DFT results

| Compound | Case | Method | Remark | Result |
|---|---|---|---|---|
| hydrogen interstitial (H_i) in a-InGaZnO$_4$ quenched at a rate of 270 K/ps | independent structural model 5 with 168 atoms | HSE06 (relaxed in HSE06) | a learned potential made the glass; the activation energy is too high, to judge by measurements | E$_m$ (long-range, from the deepest site), q = +1 0.99 eV |
| a-Sn-Zn-O (Sn:Zn = 1:2) containing an H_i defect | independent structural model 1 with 154 atoms | r²SCAN | a learned potential made the glass; the activation energy is too high, to judge by measurements on In-Ga-Zn oxides | E$_m$ (long-range, from the deepest site), q = +1 1.19 eV |
| oxygen vacancy in amorphous indium–gallium–zinc oxide (In:Ga:Zn atomic ratio 2:1:1) | independent structural model 2 with 171 atoms | HISS | a learned potential made the glass; not checked against measurements; corrected for the glass's own relaxation | E$_m$ (long-range, from the deepest site), q = +2 1.28 eV |
| a-In-W-O (In:W = 14:1) containing an H_i defect | independent structural model 5 with 156 atoms | HISS | a learned potential made the glass; the activation energy is too high, to judge by measurements on In-Ga-Zn oxides | E$_m$ (long-range, from the deepest site), q = +1 1.45 eV |
| interstitial H in amorphous In2O3 (in cells of 150 atoms) | independent structural model 2 with 150 atoms | DD-PBE0 | a learned potential made the glass; the activation energy is too high, to judge by measurements on In-Ga-Zn oxides | E$_m$ (long-range, from the deepest site), q = +1 1.43 eV |
| interstitial H in amorphous In-Sn-Zn oxide (In:Sn:Zn = 4:1:1) | 150-atom sample no. 5 | HISS | a learned potential made the glass; the activation energy is too high, to judge by measurements on In-Ga-Zn oxides | E$_m$ (long-range, from the deepest site), q = +1 1.46 eV |
| interstitial hydrogen in amorphous indium gallium zinc oxide (In:Ga:Zn = 5:1:6) | independent structural model 6 with 162 atoms | HSE | a learned potential made the glass; the activation energy is too high, to judge by measurements | E$_m$ (long-range, from the deepest site), q = +1 1.01 eV |
| interstitial H in amorphous In-Al-Zn oxide (In:Al:Zn = 3:1:2) | 154-atom sample no. 4 | r²SCAN | a learned potential made the glass; the activation energy is too high, to judge by measurements on In-Ga-Zn oxides | E$_m$ (long-range, from the deepest site), q = +1 1.47 eV |
| a-In-Sn-O (In:Sn = 9:1) containing an H_i defect | independent structural model 6 with 153 atoms | HISS | a learned potential made the glass; the activation energy is too high, to judge by measurements on In-Ga-Zn oxides | E$_m$ (long-range, from the deepest site), q = +1 1.66 eV |